DFT results

cubic ZrAuZn₂ (space group #216), Ni dopant on a Zn site (next to 4 Au and 4 Zn), 1 out of 16
functional: MACE-MPA-0 (machine-learned potential)
substitution energy: 0.15 eV

Sr4Zn (space group I4/mmm), Ga substituting for Zn, 1 in 5
functional: r²SCAN+SOC
substitution energy: -0.57 eV